DFT results

| formula | system | functional | remark | initial-state Zn 1s binding-energy shift (relative to its element's mean in the defect-free film) [eV] | initial-state Zn 1s binding-energy shift (relative to the same atom without the defect) [eV] |
|---|---|---|---|---|---|
| InGaZnO<sub>4</sub> in the amorphous phase | Zn atom (bonded to 4 O; to 3 O without the defect; 3.12 Å from the defect) at interstitial H (charge -1; as a hydroxyl; nearest metals Ga at 2.4 Å, In at 2.5 Å, In at 2.7 Å, In at 2.9 Å and In at 3.1 Å) | r2SCAN meta-GGA | not checked against measurements; a learned potential made the glass; metals trap two of the electrons, and in HSE06 such forms are almost never as stable as charge +1; includes a lasting rearrangement of the glass; without the cell's charged background, about 0.2 eV higher per unit of positive charge; with the core hole its sign may differ | 0.31 | -0.51 |